β-Si3N4(0001) with 6.0 NH2 and 6.0 NH per nm², N atom (in C9H17N2Zr; bonded to 2 C and Zr; accepting an H bond from N; one of 2 alike) of the adsorbed product of the step N-H* + ZrCp(NMe2)3 → N-Zr(C5H5)(NMe2)2* + HNMe2, coverage 0.67 per nm² | HSE06 ΔSCF on r²SCAN+rVV10 geometries (remark: not checked against measurements; the product may have lower forms) | N 1s core-level shift (CLS) referenced to N with 2 C and one Zr as bonded neighbors in an isolated ZrCp(NMe2)3 molecule: -1.08 eV
trigonal tantalum nitride (Ta2N) [No. 164], (11-20)-oriented single crystal, current direction [0001], completely diffuse boundary scattering at the surfaces | r²SCAN + a Boltzmann size-effect model (remark: not checked against measurements; its bulk resistivity comes from a calculation that missed its lab check) | thin-film resistivity at 295 K and 5 nm thickness: 19.7 uOhm cm | thin-film resistivity at 295 K and 10 nm thickness: 16.0 uOhm cm | thin-film resistivity at 295 K and 20 nm thickness: 14.3 uOhm cm
bare Cu(111), N atom (bonded to 3 C; one of 2 alike) of intact adsorbed 1,3-dimethylimidazol-2-ylidene, coverage 1.14 per nm² | PBEsol ΔSCF on r²SCAN+rVV10 geometries (remark: not checked against measurements; the hole is probably overscreened in this small cell) | core-level N 1s binding-energy shift (relative to N bonded to 3 C in gaseous IMe, after adding the adsorbate-free surface's work function): 0.00 eV
amorphous indium-zinc oxide (1:3 In:Zn), Zn atom (bonded to 4 O; 3.41 Å from the defect) at an O vacancy holding one H (charge +1; as H on metal; the missing O was bonded to 2 In and 2 Zn; nearest metals In at 2.1 Å, Zn at 2.2 Å, In at 2.5 Å, Zn at 2.7 Å and Zn at 2.7 Å) | HSE06 on r²SCAN geometries (remark: such values missed their lab check; a learned potential made the glass) | QCC C_Q for Zn-67: -34.5 MHz
the reaction Mo((CH3)3CN)2(N(CH3)2)2(g) + 2 BH3(g) → Mo(s) + 2 BH2N(CH3)2(g) + 8/3 CH3CHCH2(g) + 2 H2(g) + N2(g) | RPBE//rev-vdW-DF2 (remark: this method missed its lab check, putting depositions too far uphill) | electronic reaction energy ΔE_r: -1.85 eV | ΔG_rxn (200 °C, each gas at 1 bar): -5.53 eV | ΔG_rxn (300 °C, each gas at 1 bar): -6.22 eV | ΔG_rxn (400 °C, each gas at 1 bar): -6.89 eV
gas-phase reaction AlMe2(OtBu) → AlMe(OtBu) + Me | CCSD(T)//PBE0-D3(BJ) (remark: not checked against measurements) | bond dissociation enthalpy (BDE) at 298 K: 344.7 kJ/mol
CH2CHCCH2O + O → CHCHCCH2O + OH reaction with all species adsorbed on Ru(10-15) | RPBE//rev-vdW-DF2 | reaction barrier referenced to the separately adsorbed reactants: 1.67 eV
α-cristobalite SiO2(101) slab with single (Q3) silanols at a coverage of 4.9 nm⁻², N atom (in C6H16NSi; bonded to 2 C and Si; accepting an H bond from O) of the adsorbed product of the step O-H* + SiMe3(NEt2) → O-SiMe2(NEt2)* + CH4, adsorption density 0.61 nm⁻² | r²SCAN ΔSCF on r²SCAN+rVV10 geometries (remark: not checked against measurements; the product may have lower forms) | core-level N 1s binding-energy shift (relative to N bonded to 2 C and Si in gaseous SiMe3(NEt2)): 0.82 eV | initial-state part of the N 1s shift (relative to N bonded to 2 C and Si in gaseous SiMe3(NEt2)): 1.52 eV | final-state (screening) part of the N 1s shift (relative to N bonded to 2 C and Si in gaseous SiMe3(NEt2)): -0.70 eV
bimolecular oxidative-addition reaction between PtCl2(CO)(g) and HCl(g) producing PtHCl3(CO)(g) | CCSD(T)//ωB97X-D3(BJ) (remark: the same calculation in ωB97M-V missed its lab check on activation energies; its basis overbinds saddles with such heavy atoms, so the barrier is probably too low) | singlet TS enthalpy relative to isolated reactants (T = 298 K): 5.7 kJ/mol
decomposition of adsorbed cyclo[C(CH2CH3)(SiCl2)CHCHCHCH] to adsorbed cyclo[C(CH2CH3)(SiCl)CHCHCHCH] and adsorbed Cl on Si-terminated IrSi(011) (cell axes b < a < c) | optB88-vdW//rev-vdW-DF2 (remark: not checked against measurements) | ΔE_rxn (species adsorbed separately): -0.01 eV
3L-MoS2 with the stacking sequence AbA CaC AcA, registry given bottom first, anions in caps | optB86b-vdW (remark: not checked against measurements) | VBM energy with the top-side vacuum level set to zero: -5.561 eV | conduction band edge E_c relative to the vacuum level on the upper side: -4.467 eV
In2O3 in the amorphous phase, O atom (neighbours In at 2.07 Å (which has 4 O), In at 2.11 Å (5 O), In at 2.16 Å (6 O); 2.58 Å from the defect) at an O vacancy (charge 0; the missing O was bonded to 3 In; nearest metals In at 1.7 Å, In at 2.1 Å, In at 2.3 Å, In at 3.3 Å and In at 4.0 Å), broadening = 1 eV, energy calibrated to expt. ZnO peak | r²SCAN with a full core hole (remark: not checked against measurements; a learned potential made the glass; the structure isn't a minimum in HSE06; it may ionize in a larger cell) | absolute height of the 1st of 2 peaks in the oxygen K-edge absorption spectrum: 0.90 Mb | peak absorption cross section at the oxygen K edge (2nd peak out of 2): 0.84 Mb
2H-WS2 [No. 194], H at an interstitial site, 2H polytype, at the measured lattice, charge +1, D3h symmetry, local vibrational mode: the 3rd highest of 3, mostly of atoms other than the defect's H, in a phonon gap | HSE06 (remark: its lab check passed, but had no case like this) | harmonic wavenumber: 207 1/cm
amorphous In-Ga-Zn oxide (In:Ga:Zn = 1:4:1), O atom (bonded to 3 Ga and 1 Zn at 1.86 to 2.24 Å), defect-free, quenched sample 2 | LAK on r²SCAN geometries (remark: such values missed their lab check; a learned potential made the glass) | NQCC C_Q for ¹⁷O: 1.25 MHz
RuAl [Pm-3m], interstitial Ar, under 1 bar of Ar, if no compound forms | RPBE on rescaled r²SCAN geometries (remark: not checked against measurements; the small cell strains the interstitial, raising its energy) | log₁₀ solubility of Ar (Ar/host atomic ratio) at 100 °C: -163.5 | log₁₀ solubility of Ar (Ar/host atomic ratio) at 400 °C: -93.4 | log₁₀ solubility of Ar (Ar/host atomic ratio) at 800 °C: -60.9
amorphous InGaZnO4 (cooled at 3 K/ps), O vacancy (charge +1; the missing O was bonded to 1 Ga and 3 Zn; nearest metals Ga at 1.9 Å, Zn at 2.1 Å, Zn at 2.8 Å, Zn at 3.1 Å and Ga at 3.3 Å) | r2SCAN (remark: not checked against measurements; a learned potential made the glass; it may ionize in a larger cell; this form is never the stable one in HSE06) | square root of the second central moment of the full EPR spectrum due to In, Ga and H hyperfine interactions: 87.6 mT | square root of the second central moment of the full EPR spectrum due to In, Ga and H hyperfine interactions without the nucleus contributing most: 10.2 mT | unpaired-spin participation ratio relative to the cell size (about 170 atoms): 0.031
removal of SiH3 from gaseous Ga(SiH3)3 to leave Ga(SiH3)2 | r²SCAN-D4//ωB97X-D3(BJ) (remark: not checked against measurements) | dissociation energy at 0 K: 2.66 eV
reaction Ni(iPr-dad)* → Ni(CH3CH(CH3)NCHCHNC(CH3)CH3)* + H* on Al/Ni-terminated NiAl(110), iPr-dad: 1,4-diisopropyl-1,4-diazabutadiene | harmonic transition-state theory on rev-vdW-DF2 (remark: this method missed its lab check on barriers) | log10(k_f/s⁻¹) at 200 °C: 5.0 | log10(k_f/s⁻¹) at 300 °C: 6.2 | log10(k_f/s⁻¹) at 400 °C: 7.0 | log10 k_b (s⁻¹ per site, unit coverages) at 300 °C: 6.1
CaF2-type CoSi2, Co-site vacancy paired with substitutional Nb on the Co site, in the lowest-energy configuration along its migration path | r2SCAN (remark: a rival form or path lies close; not checked against measurements) | minimum principal component of the elastic dipole tensor (positive = expansive): 8.8 eV | second-largest principal component of the elastic dipole tensor (positive if the defect expands the lattice): 14.1 eV | maximum eigenvalue of the elastic dipole tensor P_ij (positive = expansive): 14.2 eV
gaseous Al(NCO)2, name: bis(isocyanato)aluminium | ωB97X-D3(BJ) | ZPE: 0.744 eV | lowest vibrational frequency in the harmonic approximation: 36 1/cm | highest harmonic vibrational frequency: 2383 1/cm
IrHF5/Ir(111) adsorption system | rev-vdW-DF2 (remark: this method missed its lab check; some starts fell apart, so it may be short-lived) | formation energy with Ir(s), HF(g) and H2(g) as reference states: 2.78 eV
wurtzite-type Al0.67Sc0.33N with yttrium substituted on 16.7% of the cation sites, film orientation (0001), +1% biaxial strain, Al24Sc16Y8N48 simulation cell, one quasi-random structure | r²SCAN+rVV10 | mean Born effective charge of N, ⊥ c: -2.89 e | mean c-axis Born effective charge of N: -3.07 e
C [Fd-3m], interstitial Pt | DD-RSH-CAM (remark: a lower state may be missing; spin-orbit coupling matters here, and is left out; less sure for a partly filled d or f shell; not converged with the cell's size; this method missed its lab check) | (−/2−) defect level above the top of the valence band: 5.19 eV | (−/2−) defect level below the bottom of the conduction band: 0.37 eV
the aqueous equilibrium [Fe(H2O)6]³⁺ + C3H2O4²⁻ ⇌ [Fe(C3H2O4)(H2O)4]⁺ + 2 H2O, ligand, in any protonation state: malonate | ωB97M-V/SMD//B3LYP-D4 with no outer waters (remark: this method missed its lab check; the method's mean absolute error on like measurements is 8.1 log units) | log stability constant (log₁₀ K) at 25 °C: 27.9 | standard reaction Gibbs energy at 25 °C: -159.0 kJ/mol
monoclinic ZrO2 [No. 14], substitutional Te on the O site, oxygen site having 3 zirconium neighbours, mean distance 2.09 Å, excess of spin-up over spin-down worth 0 μB at charge +8 and 1 μB at charge +7 | DD-r²SCAN (remark: it has rearranged away from the named sites; one charge is never the lowest (negative U); an unsure charge correction; the host also self-traps holes; such values missed their lab check) | vertical excitation energy from the VBM to the defect level, initial charge state +8: 4.53 eV
N dangling bond (backed by two Si and one Ga) near the interface of Si3N4 on the polar faces of GaN, 1.5 Å into the amorphous Si3N4 from interface 1, the Ga face, (0001), of GaN against Si3N4, total charge 0, reaction: N• + H2 → N-H + H | RPBE + transition-state theory with a kT/h prefactor (remark: one path at one site in one model; the released atom ends up bonded, not free; not checked against measurements) | zero-point-corrected log10 of the reverse reaction rate in s⁻¹ at 125 °C: -7.2 | zero-point-corrected log10 of the reverse reaction rate in s⁻¹ at 400 °C: 1.2
an O vacancy in amorphous In-Zn oxide (In:Zn = 2:1), 168-atom sample no. 6, Fermi level at the conduction band minimum, against ½O2 | HSE06 (relaxed in HSE06) (remark: a learned potential made the glass; not checked against measurements) | E_f + E_m (lowest formation energy, long-range migration barrier), q = +2: 2.54 eV
gas-phase reaction Mo(CO)5(N2) → Mo(CO)4(N2) + CO | a collision-limit estimate on ωB97M(2)//PBE0-D3(BJ) (remark: not checked against measurements) | upper limit of log10 k∞ (k∞ in s⁻¹) at 200 °C: 0.7 | upper limit of log10 k∞ (k∞ in s⁻¹) at 300 °C: 3.8 | upper limit of log10 k∞ (k∞ in s⁻¹) at 400 °C: 6.0
the reaction TaF4* → TaF3* + F* on Si-terminated TaSi2(10-12) | r²SCAN+rVV10//rev-vdW-DF2 (remark: the same calculation in rev-vdW-DF2 missed its lab check; the barrier may be far too high, as the path may not begin at the reactant's lowest pose) | activation energy from the adsorbed reactant: 0.76 eV
the reaction CH3NH2* → CH3NH* + H* on Al/Ir-terminated IrAl(110) | RPBE//rev-vdW-DF2 (remark: not checked against measurements) | ΔE_rxn (species adsorbed separately): 0.03 eV
hexagonal tantalum nitride (TaN) [No. 187], freestanding [10-10]-oriented nanowire, 1.23 nm in diameter,, wire stoichiometry Ta28N28, 56-atom 1D unit cell, axial current, 300 K, resolved by projection on spheres around the atoms | r2SCAN (remark: magnetic here, unlike the bulk, perhaps spuriously; very sensitive to the Fermi level; another spin state competes; the k-mesh may miscount a channel) | fraction of the ballistic conductance carried by undercoordinated atoms: 70.0 %
wurtzite-type Al0.67Sc0.33N with gadolinium substituted on 16.7% of the cation sites, unstressed, disorder represented by a single Al24Sc16Gd8N48 quasirandom cell | PBEsol (remark: not checked against measurements) | a-axis lattice constant: 3.408 angstrom | c-axis lattice parameter: 5.019 angstrom